formula	space group	method	remark	energy of mixing ΔE_mix (reference states: NiCu and NiMn, both in space group Pmmn) [meV atom⁻¹]
Ni2MnCu	C2/c	AM05	not the ground state; doubtful: it includes the strain energy of another functional's geometry	69.12